r2SCAN ΔSCF predicts that a Ga atom (neighbours O at 1.87, 1.93, 1.98, 1.99 and 2.07 Å; nearest metal Ga at 2.90 Å) in amorphous InGaZnO4 (cooled at 3 K/ps) (defect-free, quenched sample 4) (remark: not checked against measurements; a learned potential made the glass) has a Ga 2p core-level binding energy shift relative to the Ga average in the defect-free film of 0.39 eV.
HSE06 ΔSCF on r2SCAN geometries gives the carbon-gallium pair (C_O–Ga_Al) in sapphire (alumina) (charge -2, atom: Ga with 1 C at 1.86 Å and 5 O at 1.90 to 2.26 Å, part of the defect) (remark: such values missed their lab check, which had only other elements) a Ga 2p core-level binding energy shift relative to substitutional Ga on the Al site in charge state 0 of -1.69 eV.
HSE06 ΔSCF on r2SCAN geometries gives a gallium monovacancy (V_Ga) in wurtzite gallium nitride in P6_3mc, #186 (charge -3, atom: Ga with 4 N at 1.85 to 1.99 Å, 3.1 Å from the defect) (remark: such values missed their lab check, which had only other elements) a Ga 2p core-level binding energy shift from the defect-free crystal of -1.45 eV.
r2SCAN ΔSCF predicts that a Ga atom (neighbours O at 1.78, 1.84, 1.85 and 1.86 Å; nearest metal Zn at 2.81 Å) in amorphous In-Ga-Zn oxide (In:Ga:Zn = 2:1:2) (defect-free, quenched sample 4) (remark: not checked against measurements; a learned potential made the glass) has a Ga 2p core-level binding energy shift relative to the Ga average in the defect-free film of -0.23 eV.
HSE06 ΔSCF on r2SCAN geometries gives a random atom in amorphous In-Ga-Zn-O (In:Ga:Zn = 1:3:2) (in the absence of defects) (remark: not checked against measurements; a learned potential made the glass) a mean shift in Ga 2p core-electron binding energy (ΔCEBE) across 12 sites, measured from the gallium average in the defect-free film of -0.01 eV, a lowest Ga 2p core-level shift among 12 sites, relative to the mean Ga 2p binding energy of the defect-free film of -0.56 eV, a highest Ga 2p core-level shift among 12 sites, relative to the mean Ga 2p binding energy of the defect-free film of 0.34 eV, a 1-standard-deviation spread of the Ga 2p XPS chemical shift over 12 sites of 0.23 eV, a mean shift in In 3d core-electron binding energy (ΔCEBE) across 12 sites, measured from the indium average in the defect-free film of -0.18 eV and a lowest In 3d core-level shift among 12 sites, relative to the mean In 3d binding energy of the defect-free film of -0.51 eV.
LAK ΔSCF on r2SCAN geometries gives a Ga atom (neighbours O at 1.79, 1.82 and 1.87 Å; H at 1.77 Å; nearest metal In at 3.18 Å; 1.77 Å from the defect) at an O vacancy holding two H (charge +2; as one H on metal and a hydroxyl; the missing O was bonded to 2 Ga and 1 Zn; nearest metals Ga at 1.8 Å, Zn at 1.9 Å, Ga at 2.0 Å, Ga at 3.2 Å and Ga at 3.4 Å) in amorphous In-Ga-Zn-O (In:Ga:Zn = 1:1:4) (remark: not checked against measurements; a learned potential made the glass; without the cell's charged background, about 0.2 eV higher per unit of positive charge) a Ga 2p core-level binding energy shift relative to the Ga average in the defect-free film of 0.41 eV.
r2SCAN ΔSCF gives an oxygen interstitial (O_i) in β-gallium oxide in C2/m, #12 (charge -2, atom: Ga with 5 O at 1.84 to 2.05 Å, 2.1 Å from the defect) (remark: such values missed their lab check, which had only other elements) a gallium 2p core-electron binding energy minus its value at the same site in the defect-free lattice of -1.04 eV, a Ga 2p binding energy minus its site-averaged value in the defect-free lattice of -1.00 eV, an initial-state contribution to the Ga 2p core-level shift relative to the same site in the perfect crystal of -1.04 eV and a screening contribution to the Ga 2p binding-energy shift with respect to the corresponding site in the pristine crystal of 0.00 eV.
PBEsol ΔSCF on r2SCAN geometries gives the gallium-vacancy pair (Ga_Hf–V_O) in ordered Hf0.5Zr0.5O2 in Pc, #7 (polar orthorhombic phase, Hf and Zr in alternate (001) planes, charge +1, on the O site with 2 Hf at 2.04 to 2.14 Å and 1 Zr at 2.17 Å, atom: Ga with 6 O at 1.89 to 2.46 Å, part of the defect) (remark: such values missed their lab check, which had only other elements) a Ga 2p core-level binding energy shift relative to substitutional Ga on the Hf site in charge state -1 of 0.29 eV.
r2SCAN ΔSCF predicts that a Ga atom (with a share of the trapped electrons; neighbours O at 1.86, 1.87 and 1.94 Å; nearest metal In at 2.53 Å; 2.6 Å from the defect) at interstitial H (charge -1; as a hydroxyl; nearest metals Ga at 2.6 Å, In at 2.6 Å, In at 2.6 Å, In at 2.7 Å and In at 3.2 Å) in amorphous ternary oxide containing indium and gallium in a mole ratio of 1 to 1 (remark: not checked against measurements; a learned potential made the glass; it may ionize in a larger cell; metals trap two of the electrons, and in HSE06 such forms are almost never as stable as charge +1; without the cell's charged background, about 0.2 eV higher per unit of positive charge) has a Ga 2p core-level binding energy shift relative to the Ga average in the defect-free film of -0.66 eV.
PBEsol ΔSCF on r2SCAN geometries predicts that a tin atom occupying an arsenic lattice site (Sn_As) in ZB gallium arsenide (charge -1, atom: Ga with 3 As at 2.46 Å and 1 Sn at 2.53 Å, 2.5 Å from the defect) (remark: such values missed their lab check, which had only other elements; one k-point can split like atoms by about 0.3 eV) has a Ga 2p core-level binding energy shift from the defect-free crystal of -0.61 eV.
HSE06 ΔSCF on r2SCAN geometries predicts that a Ga atom (neighbours O at 1.82, 1.87, 1.88 and 1.88 Å; nearest metal Ga at 2.87 Å; 3.72 Å from the defect) at interstitial H (charge +1; as a hydroxyl; nearest metals In at 2.5 Å, In at 2.7 Å, Ga at 3.0 Å, In at 3.2 Å and In at 3.3 Å) in amorphous In-Ga-Zn-O (In:Ga:Zn = 1:4:1) (remark: not checked against measurements; a learned potential made the glass; without the cell's charged background, about 0.2 eV higher per unit of positive charge) has a Ga 2p core-level binding energy shift relative to the Ga average in the defect-free film of 0.34 eV.
r2SCAN ΔSCF gives a Ga atom (with a share of the trapped electrons; neighbours O at 1.83, 1.92 and 1.93 Å; nearest metal In at 2.58 Å; 2.47 Å from the defect) at interstitial H (charge -1; as a hydroxyl; nearest metals Zn at 2.4 Å, Ga at 2.5 Å, In at 2.5 Å, In at 3.0 Å and Ga at 3.2 Å) in amorphous In-Ga-Zn-O (In:Ga:Zn = 2:2:1) (remark: not checked against measurements; a learned potential made the glass; it may ionize in a larger cell; metals trap two of the electrons, and in HSE06 such forms are almost never as stable as charge +1; without the cell's charged background, about 0.2 eV higher per unit of positive charge) a Ga 2p core-level binding energy shift relative to the Ga average in the defect-free film of -0.66 eV.
HSE06 ΔSCF on r2SCAN geometries gives a Ga atom (with a share of the trapped electrons; neighbours O at 1.88, 1.91 and 2.00 Å; nearest metal Zn at 2.38 Å; 1.34 Å from the defect) at an O vacancy holding one H (charge -1; as H on metal; the missing O was bonded to 2 Ga and 2 Zn; nearest metals Ga at 1.3 Å, Zn at 1.8 Å, Zn at 2.1 Å, Zn at 3.2 Å and Zn at 3.4 Å) in amorphous ternary oxide containing gallium and zinc in a mole ratio of 1 to 1 (remark: not checked against measurements; a learned potential made the glass; metals trap two of the electrons, and in HSE06 such forms are almost never as stable as charge +1; without the cell's charged background, about 0.2 eV higher per unit of positive charge) a Ga 2p core-level binding energy shift relative to the Ga average in the defect-free film of -1.04 eV.
r2SCAN ΔSCF predicts that a Ga atom (neighbours O at 1.79, 1.87, 1.89 and 2.01 Å; nearest metal Zn at 2.77 Å; 2.5 Å from the defect) at an O vacancy (charge +2; the missing O was bonded to 3 Ga; nearest metals Ga at 2.5 Å, Ga at 2.7 Å, Ga at 3.3 Å, Zn at 3.3 Å and Zn at 3.4 Å) in amorphous In-Ga-Zn-O (In:Ga:Zn = 1:2:1) (remark: not checked against measurements; a learned potential made the glass; includes a lasting rearrangement of the glass; without the cell's charged background, about 0.2 eV higher per unit of positive charge) has a Ga 2p core-level binding energy shift relative to the Ga average in the defect-free film of 0.96 eV.
r2SCAN ΔSCF gives a Ga atom (with a share of the trapped electrons; neighbours O at 1.87, 1.90 and 1.93 Å; nearest metal Zn at 2.53 Å; 1.55 Å from the defect) at an O vacancy (charge 0; the missing O was bonded to 1 Ga and 2 Zn; nearest metals Ga at 1.5 Å, Zn at 1.6 Å, Zn at 1.7 Å, Zn at 3.2 Å and Ga at 3.3 Å) in amorphous In-Ga-Zn-O (In:Ga:Zn = 1:1:2) (remark: not checked against measurements; a learned potential made the glass) a Ga 2p core-level binding energy shift relative to the Ga average in the defect-free film of -0.41 eV.
r2SCAN ΔSCF predicts that a Ga atom (neighbours O at 1.81, 1.84 and 1.91 Å; H at 1.59 Å; nearest metal Zn at 2.87 Å; 1.59 Å from the defect) at an O vacancy holding two H (charge 0; as two H on metals; the missing O was bonded to 2 Ga and 1 Zn; nearest metals Ga at 1.7 Å, Zn at 1.9 Å, Ga at 2.9 Å, Zn at 3.4 Å and Zn at 3.6 Å) in amorphous Ga-Zn oxide (Ga:Zn = 1:5) (remark: not checked against measurements; a learned potential made the glass; includes a lasting rearrangement of the glass) has a Ga 2p core-level binding energy shift relative to the Ga average in the defect-free film of 0.11 eV.
LAK ΔSCF on r2SCAN geometries gives a Ga atom (neighbours O at 1.80, 1.87 and 1.90 Å; H at 1.59 Å; nearest metal In at 3.03 Å; 1.59 Å from the defect) at an O vacancy holding one H (charge -1; as H on metal; the missing O was bonded to 2 In and 1 Ga; nearest metals Ga at 2.0 Å, In at 2.7 Å, In at 3.0 Å, In at 3.1 Å and In at 3.4 Å) in amorphous In-Ga-Zn-O (In:Ga:Zn = 10:1:1) (remark: not checked against measurements; a learned potential made the glass; it may ionize in a larger cell; metals trap two of the electrons, and in HSE06 such forms are almost never as stable as charge +1; includes a lasting rearrangement of the glass; without the cell's charged background, about 0.2 eV higher per unit of positive charge) a Ga 2p core-level binding energy shift relative to the Ga average in the defect-free film of 0.10 eV.
r2SCAN ΔSCF predicts that a Ga atom (neighbours O at 1.80, 1.85, 1.85 and 1.87 Å; nearest metal Ga at 2.93 Å; 3.14 Å from the defect) at interstitial H (charge +1; as a hydroxyl; nearest metals Zn at 2.3 Å, Ga at 2.4 Å, Ga at 2.8 Å, Zn at 3.0 Å and Zn at 3.1 Å) in amorphous ternary oxide containing gallium and zinc in a mole ratio of 1 to 2 (remark: not checked against measurements; a learned potential made the glass; includes a lasting rearrangement of the glass; without the cell's charged background, about 0.2 eV higher per unit of positive charge) has a Ga 2p core-level binding energy shift relative to the Ga average in the defect-free film of -0.04 eV.
r2SCAN ΔSCF on HSE06 geometries predicts that a Ga atom (bonded to 1 H at 1.54 Å and 3 O at 1.81 to 1.87 Å; bonded to the added H; 2.8 Å into the amorphous SiO2 from the interface at the N face (000-1) of GaN) at interstitial H (charge -1; 4.0 Å into the amorphous SiO2 from the interface at the N face (000-1) of GaN) in a stack of SiO2 on the polar faces of GaN (remark: atoms' shifts narrowly missed their lab check; one small model of the interface; atoms move off their sites) has a Ga 2p BE shift vs. the same atom without the defect of -0.98 eV.
r2SCAN ΔSCF predicts that a phosphorus interstitial (P_i) in zinc-blende gallium phosphide in F-43m, #216 (charge -1, atom: Ga with 4 P at 2.25 to 2.38 Å, 2.2 Å from the defect) (remark: such values missed their lab check, which had only other elements) has a Ga 2p core-level binding energy shift from the defect-free crystal of -0.65 eV, an initial-state Ga 2p binding-energy shift with respect to the pristine crystal of -0.53 eV and a core-hole screening component of the gallium 2p XPS chemical shift vs. the defect-free crystal of -0.12 eV.
PBEsol ΔSCF on HSE06 geometries gives a Ga atom (bonded to 3 N at 1.87 to 1.90 Å; 2.2 Å from the defect's centre; 1.3 Å into the Al0.25Ga0.75N from the interface at the Ga face (0001) of Al0.25Ga0.75N) at an O vacancy (charge +2; 0.8 Å into the amorphous Al2O3 from the interface at the Ga face (0001) of Al0.25Ga0.75N) in a stack of Al2O3/Al0.25Ga0.75N(0001) interface (remark: atoms' shifts narrowly missed their lab check; one small model of the interface; the glass has partly ordered) a Ga 2p BE shift vs. the same atom without the defect of 1.48 eV, a ΔEB^initial(Ga 2p) vs. the same atom without the defect of 1.71 eV and a screening part of the defect-induced Ga 2p core-level shift (same atom, with vs. without the defect) of -0.23 eV.
HSE06 ΔSCF on r2SCAN geometries gives a Ga atom (neighbours O at 1.86, 1.88, 1.95 and 2.02 Å; H at 1.74 Å; nearest metal Ga at 2.86 Å; 1.63 Å from the defect) at an O vacancy holding two H (charge +2; as one H on metal and a hydroxyl; the missing O was bonded to 3 Ga; nearest metals Ga at 1.6 Å, Ga at 2.0 Å, Ga at 2.7 Å, Ga at 3.4 Å and Ga at 3.4 Å) in amorphous ternary oxide containing gallium and zinc in a mole ratio of 2 to 1 (remark: not checked against measurements; a learned potential made the glass; includes a lasting rearrangement of the glass; without the cell's charged background, about 0.2 eV higher per unit of positive charge) a Ga 2p core-level binding energy shift relative to the Ga average in the defect-free film of 0.50 eV.
PBEsol ΔSCF on HSE06 geometries gives a Ga atom (bonded to 4 N at 1.93 to 1.95 Å; 2.4 Å from the defect's centre; 6.1 Å into the GaN from the interface at the Ga face (0001) of GaN) at interstitial H (charge +1; 5.4 Å into the GaN from the interface at the N face (000-1) of GaN) in a stack of pseudomorphic Al0.25Ga0.75N on GaN(0001) (remark: atoms' shifts narrowly missed their lab check; one small model of the interface; the alloy is an ordered stand-in) an EB(Ga 2p) − ⟨EB⟩(Ga 2p inside defect-free GaN) of 0.37 eV, a ΔE_init(Ga 2p) relative to the mean binding energy inside defect-free GaN of 0.35 eV and a contribution of final-state effects to the gallium 2p XPS peak shift from the mean position inside the GaN without the defect of 0.02 eV.
r2SCAN ΔSCF predicts that a Ga atom (neighbours O at 1.81, 1.85, 1.87 and 1.95 Å; nearest metal In at 2.96 Å) in amorphous In-Ga-Zn-O (In:Ga:Zn = 3:1:1) (pristine, quenched model 4) (remark: not checked against measurements; a learned potential made the glass) has a Ga 2p core-level binding energy shift relative to the Ga average in the defect-free film of 0.49 eV.
LAK ΔSCF on r2SCAN geometries predicts that a Ga atom (neighbours O at 1.80, 1.84 and 1.93 Å; H at 1.58 Å; nearest metal Zn at 2.95 Å; 1.58 Å from the defect) at an O vacancy holding one H (charge +1; as H on metal; the missing O was bonded to 1 In, 1 Ga and 2 Zn; nearest metals Ga at 1.7 Å, Zn at 2.1 Å, In at 2.5 Å, Zn at 2.8 Å and Zn at 3.5 Å) in amorphous In-Ga-Zn oxide (In:Ga:Zn = 4:2:3) (remark: not checked against measurements; a learned potential made the glass; without the cell's charged background, about 0.2 eV higher per unit of positive charge) has a Ga 2p core-level binding energy shift relative to the Ga average in the defect-free film of 0.38 eV.
r2SCAN ΔSCF predicts that a Ga atom (neighbours O at 1.82, 1.82, 1.84 and 1.93 Å; nearest metal Zn at 2.80 Å) in amorphous In-Ga-Zn-O (In:Ga:Zn = 3:1:2) (pristine, quenched model 2) (remark: not checked against measurements; a learned potential made the glass) has a Ga 2p core-level binding energy shift relative to the Ga average in the defect-free film of -0.18 eV.
PBEsol ΔSCF on r2SCAN geometries gives a hafnium atom occupying a gallium lattice site (Hf_Ga) in CuAu-I ordered In0.5Ga0.5As in P-4m2, #115 (In and Ga in alternate (001) planes (the real alloy is mostly random), charge +1, atom: Ga with 4 As at 2.46 to 2.50 Å, 4.2 Å from the defect) (remark: such values missed their lab check, which had only other elements; one k-point can split like atoms by about 0.3 eV) a Ga 2p core-level binding energy shift from the defect-free crystal of 0.22 eV.
r2SCAN ΔSCF on HSE06 geometries predicts that a Ga atom (bonded to 1 H at 1.61 Å and 3 N at 1.95 to 1.97 Å; 0.6 Å into the GaN from the interface at the Ga face (0001) of GaN) in a stack of Si3N4 on the polar faces of GaN (remark: atoms' shifts narrowly missed their lab check; one small model of the interface) has a Ga 2p core-level shift with respect to the mean binding energy in the GaN interior of -0.05 eV.
LAK ΔSCF on r2SCAN geometries predicts that a Ga atom (neighbours O at 1.88, 1.90, 1.93, 1.95 and 2.12 Å; nearest metal In at 3.05 Å) in amorphous ternary oxide containing indium and gallium in a mole ratio of 3 to 1 (pristine, quenched model 1) (remark: not checked against measurements; a learned potential made the glass) has a Ga 2p core-level binding energy shift relative to the Ga average in the defect-free film of -0.33 eV.
r2SCAN ΔSCF gives a Ga atom (neighbours O at 1.85, 1.91 and 1.91 Å; H at 1.60 Å; nearest metal Zn at 2.84 Å; 1.6 Å from the defect) at an O vacancy holding one H (charge +1; as H on metal; the missing O was bonded to 1 Ga and 3 Zn; nearest metals Ga at 1.7 Å, Zn at 2.1 Å, Zn at 2.4 Å, Zn at 2.8 Å and Zn at 3.3 Å) in amorphous In-Ga-Zn-O (In:Ga:Zn = 1:3:6) (remark: not checked against measurements; a learned potential made the glass; without the cell's charged background, about 0.2 eV higher per unit of positive charge) a Ga 2p core-level binding energy shift relative to the Ga average in the defect-free film of 0.41 eV.
LAK ΔSCF on r2SCAN geometries gives a Ga atom (neighbours O at 1.84, 1.85, 1.86, 2.08 and 2.11 Å; nearest metal Zn at 2.87 Å; 2.54 Å from the defect) at interstitial H (charge +1; as a hydroxyl; nearest metals Zn at 2.5 Å, Ga at 2.5 Å, In at 2.6 Å, Ga at 2.7 Å and In at 2.8 Å) in amorphous In-Ga-Zn-O (In:Ga:Zn = 2:1:1) (remark: not checked against measurements; a learned potential made the glass; without the cell's charged background, about 0.2 eV higher per unit of positive charge) a Ga 2p core-level binding energy shift relative to the Ga average in the defect-free film of 0.15 eV.